Calculated properties

Task: estimate the TASK result for V_O near the a-Al₂O₃/β-Ga₂O₃(2̄01) interface (z = 3.1 Å into amorphous Al₂O₃, with z = 0 at interface 1) (remark: one site in one model; a lower structure may be missing; the same calculation in HSE06 missed its lab check).
Answer: E(+2/0) − E_V(β-Ga₂O₃) 4.21 eV